DFT results

Formula & Space group & System & Functional & Specific surface energy [J/m2] \\
\hline
LiZnTiVN4 & Pc & (010) surface & r²SCAN & 1.5 \\